{"formula": "RaSrCaFeS6", "sg": "#216", "case": "ISPIN = 1", "xc": "r2SCAN", "density of electronic states g(E) within roughly 0.4 eV on either side of the Fermi level [states/eV per atom]": 1.177}
{"formula": "BeZn4Se4Te", "sg": "#160", "xc": "MACE-MPA-0+D3(BJ) (machine-learned potential)", "remark": "without LO-TO splitting", "highest phonon wavenumber at q = 0 (without LO–TO splitting) [cm^-1]": 525}
{"formula": "ZrW2MoSi4", "sg": "C2/m", "xc": "HSE06", "remark": "doubtful: it includes the strain energy of another functional's geometry", "E_f [eV atom⁻¹]": -0.03}
{"formula": "FePt2Cd", "sg": "P4/mmm", "xc": "PBEsol", "lowest optical phonon frequency at Γ (imaginary shown as negative) [cm^-1]": 81.97}
{"formula": "Pd2AuMg", "sg": "#131", "xc": "PBEsol", "E_f [eV atom⁻¹]": -0.46}
{"formula": "K2SrSb2O7", "sg": "#139", "xc": "PBEsol", "calculated E_gap [eV]": 0.49}
{"formula": "Sc3ZrIn2C2", "sg": "P-3m1", "xc": "PBEsol", "density of electronic states g(E) within roughly 0.4 eV on either side of the Fermi level [states/eV per atom]": 0.596}
{"formula": "HfZrSbP", "sg": "P-6m2", "xc": "r2SCAN", "mass per unit volume [g cm⁻³]": 8.382, "mean nearest-neighbour distance [angstrom]": 2.676, "lattice parameter a [angstrom]": 3.826, "cell parameter along the c axis [angstrom]": 13.21, "avg. NN distance at the Sb site (6 neighbors) [angstrom]": 2.944}
{"formula": "silica (SiO2)", "sg": "#180", "case": "uniaxial strain ε = -1.6% along [0001]", "xc": "r2SCAN", "lattice parameter a [angstrom]": 5.096, "cell parameter along the c axis [angstrom]": 5.456, "mass per unit volume [g cm⁻³]": 2.440, "mean nearest-neighbour distance [angstrom]": 1.607, "shortest O–X distance (X in the first shell) [angstrom]": 1.607, "longest O–neighbour distance in the first coordination sphere [angstrom]": 1.607, "experiment": "unstrained SiO2 (β-quartz, P6222): a = 5.01, c = 5.47 Å, density 2.53 g/cm³ (high-temperature phase)"}
{"formula": "Hf2CdC", "sg": "#63", "xc": "r2SCAN", "density of electronic states g(E) within roughly 0.2 eV on either side of the Fermi level [states/eV per atom]": 0.324}
{"formula": "Mg2AgAlS4", "sg": "I-4", "xc": "SCAN0", "remark": "doubtful: it includes the strain energy of another functional's geometry", "energy relative to the ordered I-42m structure [meV per atom]": 15.66}
{"formula": "Ca2Ru3O8", "sg": "#12", "xc": "HSEsol", "remark": "doubtful: the cell isn't fully relaxed", "atomic volume [Å³ per atom]": 11.9}
{"formula": "CdMgTiSe4", "sg": "I-4", "xc": "PBEsol", "E_f [eV atom⁻¹]": -0.83}
{"formula": "CsKSb3", "sg": "#69", "xc": "r2SCAN", "remark": "doubtful: the gap is so narrow that the bands may be crossed or inverted", "calculated E_gap [eV]": 0.11}
{"formula": "ordered ZnS0.25Se0.75", "sg": "#7", "xc": "LDA", "remark": "doubtful: it includes the strain energy of another functional's geometry", "E_f [eV atom⁻¹]": -0.70}
{"formula": "ordered Fe5Sn0.5Ge0.5", "sg": "#12", "xc": "PBEsol", "E_f [eV atom⁻¹]": -0.03}
{"formula": "LaY2Fe9", "sg": "#166", "xc": "SevenNet-l3i5 (machine-learned potential)", "remark": "without LO-TO splitting", "highest phonon wavenumber at q = 0 (without LO–TO splitting) [cm^-1]": 273}
{"formula": "Cd2SeTe", "sg": "P4/nmm", "xc": "LDA", "density of electronic states g(E) within roughly 0.2 eV on either side of the Fermi level [states/eV per atom]": 0.361}
{"formula": "CoB4O7", "sg": "Cmcm", "case": "spins alternating (001) planes", "xc": "r2SCAN", "atomic volume [Å³ per atom]": 7.6}
{"formula": "Y4SbTe3S", "sg": "#8", "case": "same cell size and shape as Sc4SbTe3S", "xc": "r2SCAN", "calculated E_gap [eV]": 0.00}
{"formula": "Sn4C5", "sg": "C2/m", "case": "on the lattice of Sn4N5", "xc": "WC", "calculated E_gap [eV]": 0.00}
{"formula": "ZrGaAl2", "sg": "I4/mmm", "xc": "r2SCAN", "calculated E_gap [eV]": 0.00}
{"formula": "ZrCr2SiC4", "sg": "#156", "xc": "MACE-MPA-0 (machine-learned potential)", "B_0 [GPa]": 148}
{"formula": "Eu2CuH6", "sg": "P-3m1", "xc": "PBEsol", "remark": "without LO-TO splitting", "highest phonon wavenumber at q = 0 (without LO–TO splitting) [cm^-1]": 1191}
{"formula": "HfS2", "sg": "Pa-3", "xc": "HSEsol", "calculated smallest direct gap [eV]": 1.402}
{"formula": "Hf4PtGa", "sg": "#97", "xc": "PET-OMAD-S (machine-learned potential)", "G_Hill [GPa]": 26.23, "polycrystalline Young's modulus (Hill) [GPa]": 73.74, "elastic tensor component C11 [GPa]": 173.5, "elastic tensor component C12 [GPa]": 136.0, "elastic tensor component C13 [GPa]": 101.1, "elastic tensor component C33 [GPa]": 157.7}
{"formula": "InAl2NAs2", "sg": "P3m1", "xc": "PET-OMat-S (machine-learned potential)", "atomic volume [Å³ per atom]": 20.5}
{"formula": "CrTiF6", "sg": "#148", "xc": "PET-OMat-S (machine-learned potential)", "remark": "doubtful: it relaxed to a cell whose proportions differ from the given one's by over 8%; without LO-TO splitting", "highest phonon wavenumber at q = 0 (without LO–TO splitting) [cm^-1]": 549}
{"formula": "HfFe4Al8", "sg": "#139", "case": "7.5 GPa", "xc": "PBEsol", "lattice parameter a [angstrom]": 8.362, "cell parameter along the c axis [angstrom]": 4.847, "mass per unit volume [g cm⁻³]": 6.052, "mean nearest-neighbour distance [angstrom]": 2.490, "shortest Al–X distance (X in the first shell) [angstrom]": 2.433, "longest Al–neighbour distance in the first coordination sphere [angstrom]": 3.085}
{"formula": "CsBe4As3", "sg": "#123", "case": "uniaxial strain ε = -3% along [001]", "xc": "r2SCAN", "remark": "doubtful", "electron effective mass [m_0]": 0.26}
{"formula": "Pd2Co3In3", "sg": "#189", "xc": "MACE-MPA-0 (machine-learned potential)", "remark": "without LO-TO splitting", "highest phonon wavenumber at q = 0 (without LO–TO splitting) [cm^-1]": 268}
{"formula": "BaSrRhGe", "sg": "R3m", "case": "-2% biaxial strain in the (0001) plane", "xc": "r2SCAN", "atomic volume [Å³ per atom]": 34.0}